Simulation summary

| Crystal | System | Theory | Remark | Valence-band maximum (VBM) position vs. that of the WZ film, with energies lined up at the anions [eV] | Energy of the lowest unoccupied state measured from the wurtzite film's, with the anions as the common reference [eV] |
|---|---|---|---|---|---|
| layered hexagonal (held flat) Al0.75Sc0.25N with O on 6.25% of the anion sites and compensating vacancies on 2.08% of the cation sites | clamped to the wurtzite phase's (0001) plane at 0% biaxial strain, one quasi-random Al35Sc12N45O3 cell | HSE06 on r2SCAN+rVV10 geometries | not checked against measurements | 1.16 | -0.39 |